First-principles data

Formula  System  Method  Remark  Result
a free-standing (001) film of 8 cation layers cut from polar orthorhombic (Pca21) ZrO2  polar axis c, with 1 × (F⁻ added on the positive face and O replaced by F on the negative face) per 27 Å² cell  HSE06 on r²SCAN+rVV10 geometries  this method missed its lab check; the k-mesh can miss a band edge  ionisation energy (from the bulk band edge, polarization's positive face) 7.38 eV; ionisation energy (from the bulk band edge, polarization's negative face) 8.24 eV
substrate-free HfO2 film 6 cation layers thick, cut parallel to the (001) plane of the monoclinic P21/c crystal  with 1 HF taken up on each face per 26 Å² cell  r²SCAN+rVV10  not checked against measurements; sensitive to the arrangement of H; the k-mesh can miss a band edge  ionisation energy (mean of both faces) 7.93 eV; electron affinity (mean of both faces) 3.22 eV; calculated band gap (counting any surface states) 4.71 eV